{"formula": "ZnO", "case": "silver-nitrogen pair (Ag_Zn–N_O), q = -1, S = 1/2, approximately C_3v symmetry", "xc": "HSE06", "net unpaired spin on all silver atoms combined [electrons]": 0.24, "net unpaired spin on all nitrogen atoms combined [electrons]": 0.58, "net unpaired spin on all oxygen atoms combined [electrons]": 0.14, "net unpaired spin on all zinc atoms combined [electrons]": 0.04}